First-principles data

HSE06+D3 gives Bi2CdS4 (C2/m, #12) a calculated minimum direct band gap of 2.09 eV.